With rev-vdW-DF2, we obtain for SiHBr* on W(110) a shortest bond from adsorbate Si to surface W of 2.46 Å, a shortest bond from adsorbate H to surface W of 1.83 Å, a Si-H bond length within the adsorbate of 1.74 Å and a Si-Br bond length within the adsorbate of 2.23 Å.

With rev-vdW-DF2, we obtain for BH2N(CH3)2 adsorbed on Mo(321) a shortest bond from adsorbate B to surface Mo of 2.32 Å, a shortest bond from adsorbate H to surface Mo of 1.96 Å, a shortest bond from adsorbate N to surface Mo of 2.26 Å, a longest B-H bond length within the adsorbate of 1.29 Å, a B-N bond length within the adsorbate of 1.51 Å and a longest N-C bond length within the adsorbate of 1.48 Å.

With ωB97M-V//ωB97X-D3(BJ), we obtain for removal of one neutral hydrogen atom from GeH₃Cl⁺ in vacuum to leave GeH₂Cl⁺ (remark: not checked against measurements) a dissociation energy at 0 K of 0.46 eV.

Calculations on an O atom (bonded to 3 In and 1 Zn; 3.27 Å from the defect) at interstitial H (charge -1; as H on metal; nearest metals Zn at 1.6 Å, In at 1.8 Å, In at 3.4 Å, In at 3.4 Å and Zn at 3.4 Å) in a-InGaZnO₄ obtained at a quenching rate of 3 K ps⁻¹ with LAK on r2SCAN geometries (remark: such values missed their lab check; a learned potential made the glass; usually not the lowest form at this charge; includes a lasting rearrangement of the glass) yield a quadrupole coupling C_Q of ¹⁷O of 1.90 MHz.

Calculations on the (0001) I2 intrinsic stacking fault in BeO (P6₃mc, No. 186) (in-plane biaxial strain of −2% (negative = compressive), periodic array with 48 Å spacing) with DFT (r2SCAN) (remark: not checked against measurements) yield a calculated band gap narrowing of 0.312 eV, a valence band edge relative to the perfect crystal's of 0.048 eV and a conduction band edge relative to the perfect crystal's of -0.264 eV.

Calculations on the reaction O-H* + (O)2Hf(NEtMe)2* → (O)3Hf(NEtMe)* + HNEtMe (later ligand exchange; following O-H* + Hf(NEtMe)4 → O-Hf(NEtMe)3* + HNEtMe and then O-H* + O-Hf(NEtMe)3* → (O)2Hf(NEtMe)2* + HNEtMe; the grafted Hf is bonded to three O of the surface) on hydroxylated monoclinic HfO2(-111), with 2.3 terminal OH and 2.3 bridging OH per nm² (1.31 nm² cell) with RPBE//r2SCAN+rVV10 (remark: not checked against measurements) yield a reaction energy (to the separated products) of 1.28 eV, a reaction energy (to the separated products, at the best site found) of -0.06 eV, a reaction energy (to the adsorbed products, before desorption) of 0.33 eV and a desorption energy of the gaseous product of 0.95 eV.

Calculations on Nb2CS MAX phase (P63/mmc) (r2SCAN structure) with DFT-PBEsol yield a ballistic conductance per area (across the (0001) plane) of 0.363 ×10¹⁵ S/m², a ballistic conductance per area (across the (10-10) plane) of 0.759 ×10¹⁵ S/m², a ballistic conductance per area (across the (11-20) plane) of 0.746 ×10¹⁵ S/m² and a ballistic conductance per area (across the (10-11) plane) of 0.748 ×10¹⁵ S/m².

Calculations on the H_C defect in 3C-CSi (F4̄3m, No. 216) (q = +3) with r2SCAN + T-matrix (remark: not checked against measurements; the defect's scattering is probably a little low; a weak resonance can come from the cell's size; rough, as an atom is too loosely held to be harmonic) yield a resonant phonon-scattering frequency of 4.5 THz.